First-principles data

BiMg₂O₆Sc (R3, rhombohedral), Sn on the Sc site, sublattice concentration 1/7 by LDA (remark: doubtful: it includes the strain energy of another functional's geometry) => substitution energy 4.5 eV
In₄PdSr (P2₁/m, monoclinic), Au on the Pd site, sublattice concentration 1/4 by r²SCAN+rVV10 (remark: doubtful) => substitution energy 0.4 eV
CuAl2-type FeGe₂, Pb on the Ge site, sublattice concentration 1/16 by r2SCAN => substitution energy 1.1 eV
ordered Mg₀.₆₂₅Zn₀.₃₇₅O (P2/m, monoclinic), Sb on the Mg site (site 2 of 3), sublattice concentration 1/10 by PBEsol => substitution energy 7.4 eV
Cd₂S₂SeZn (R3, rhombohedral), I on the Se site (next to 4 Cd), sublattice concentration 1/4 by PBEsol => substitution energy 1.2 eV
ScSnTe (P4/nmm, tetragonal), In on the Sc site, sublattice concentration 1/8 by r²SCAN+SOC => substitution energy 3.1 eV
L10 AuCu (P4/mmm, tetragonal), Pt on the Cu site, sublattice concentration 1/16 by r2SCAN => substitution energy 0.1 eV
ordered Hf₀.₈Ti₀.₂S₂ (P-3m1, trigonal), Nb on the Ti site, sublattice concentration 1/4 by HSE06+D3(BJ) (remark: doubtful: it includes the strain energy of another functional's geometry) => substitution energy 1.3 eV
Ge₄Zr₅ (P6₃/mcm, hexagonal), Sc on the Zr site (8-fold site), sublattice concentration 1/20 by PBEsol => substitution energy 0.3 eV
AlGeY (I4/mmm, tetragonal), Hf on the Y site, sublattice concentration 1/10 by PET-OMAD-S (machine-learned potential) => substitution energy 0.9 eV
Cu₆Pd₆Y (C2/m, monoclinic), In on the Pd site (site 3 of 3), sublattice concentration 1/12 by r²SCAN+SOC (remark: doubtful: it includes the strain energy of another functional's geometry) => substitution energy -0.2 eV
δ-Cr, substitutional Mo (14-fold site), sublattice concentration 1/32 by PBEsol => substitution energy 0.4 eV
Al₁₀MoNi (R-3, rhombohedral), Pd on the Ni site, sublattice concentration 1/4 by HSE06 => substitution energy -0.9 eV
MgAu3Cu (C2/c), Pb substituting for Mg, 1 in 6 by PET-OMAD-S (machine-learned potential) => substitution energy 1.9 eV
cubic SrTiO3 (Pm-3m), Pd substituting for Ti, 1 in 8 by PBEsol => substitution energy 8.8 eV
NbNi₃Se₄ (P-43m, cubic), Pt on the Ni site, sublattice concentration 1/12 by vdW-DF2 (remark: doubtful: it includes the strain energy of another functional's geometry) => substitution energy 0.4 eV
NbSe₂ (P6₃/mmc, hexagonal), P on the Se site (site 2 of 2), sublattice concentration 1/32 by r²SCAN+D3(BJ)-ATM+SOC (remark: doubtful: the cells may differ in a second way, such as a distortion that only some of them made, so their differences needn't come from the stated change) => substitution energy 1.4 eV
Sc3Rh2In4 (P-6), Cd substituting for In (12-fold site), 1 in 12 by optB86b-vdW (remark: doubtful: it includes the strain energy of another functional's geometry) => substitution energy 0.5 eV
ordered Mg₀.₅Cd₀.₅Se (P3m1, trigonal), As on the Se site (site 5 of 6), sublattice concentration 1/24 by r²SCAN+rVV10 => substitution energy 3.2 eV
BaIn₂Y (P4/mmm, tetragonal), La on the Ba site, sublattice concentration 1/8 by r2SCAN => substitution energy 0.1 eV
CaGe₂O₅ (P-1, triclinic), Mn on the Ge site (site 3 of 3), sublattice concentration 1/8 by PBEsol => substitution energy 1.2 eV
Al₃BaMg (I-4m2, tetragonal), In on the Mg site, sublattice concentration 1/9 by PBEsol => substitution energy -0.5 eV
ZrTi4Pt3Si8 (Pm), Co substituting for Pt (site 2 of 3), 1 in 6 by r2SCAN => substitution energy 0.7 eV
Zr4C2SbAs (P-6m2), Pb substituting for As, 1 in 4 by SCAN (remark: doubtful: it includes the strain energy of another functional's geometry) => substitution energy 2.3 eV
2H-Te₂W, Ni on the W site, sublattice concentration 1/8 by HSE06 (remark: doubtful: it includes the strain energy of another functional's geometry) => substitution energy 1.5 eV
O₄Pb₃ (P4₂/mbc, tetragonal), Te on the Pb site (3-fold site), sublattice concentration 1/12 by MS2 (remark: doubtful: it includes the strain energy of another functional's geometry) => substitution energy 0.4 eV
zinc-blende GaN (F-43m, cubic), Sc on the Ga site, sublattice concentration 1/16 by HSE06 (remark: doubtful: it includes the strain energy of another functional's geometry) => substitution energy -1.9 eV
Bi₂O₇Pt₂ (Fd-3m, cubic), Cd on the Bi site, sublattice concentration 1/8 by WC (remark: doubtful: it includes the strain energy of another functional's geometry) => substitution energy -0.2 eV
Ti5Zn2Al (I4/mmm), V substituting for Ti (next to 4 Al and 8 Ti), 1 in 20 by MACE-MPA-0 (machine-learned potential) => substitution energy 0.5 eV
AuCdKSe₂ (P-1, triclinic), Sr on the K site, sublattice concentration 1/6 by r2SCAN (remark: doubtful: it includes the strain energy of another functional's geometry) => substitution energy -0.2 eV
O₂Si (Cmc2₁, orthorhombic), H on the O site (site 2 of 5), sublattice concentration 1/16 by vdW-DF-C09 (remark: doubtful: it includes the strain energy of another functional's geometry) => substitution energy 6.5 eV
RhTeBr, S substituting for Br in a sheet, 1 in 12 by PBEsol => substitution energy 0.9 eV